Task: estimate the RPBE result for the Mg$_{3}$In (0001) surface (space group No. 166).
Answer: adsorption energy of H by RPBE -0.06 eV

Q: What does r2SCAN+rVV10 give for the (103) surface of NaPb4Se5 (space group Immm)?
A: The surface energy is 0.42 J/m².

Q: What does r2SCAN+rVV10 give for GdCuS$_{2}$ (space group No. 14)?
A: The calculated band gap is 1.48 eV.

Task: estimate the DFT (r2SCAN) result for interstitial Si (Si$_{\mathrm{i}}$) in LaNi$_{2}$ZnAl$_{4}$ (space group No. 71) (remark: with the framework broken).
Answer: binding energy of one added Si atom -0.79 eV

Q: What does DFT (r2SCAN) give for BaRh$_{3}$Sb$_{2}$ (space group No. 12)?
A: The bulk modulus is 98 GPa.

Q: What does DFT (r2SCAN) give for the Li$_{2}$LaGe$_{2}$ (112) surface (space group No. 139) (remark: on (112), with the saddle 0.19 eV below the gas)?
A: The barrier to splitting gaseous NH3 in r2SCAN is 0.00 eV.

Task: estimate the G0W0 with spin-orbit coupling result for Cd$_{2}$Zn$_{2}$Te$_{3}$Se (space group No. 5).
Answer: calculated band gap 1.77 eV

Task: estimate the r2SCAN+rVV10 result for 6H-BaTcO3 (space group P63/mmc).
Answer: volume 13.4 Å³ per atom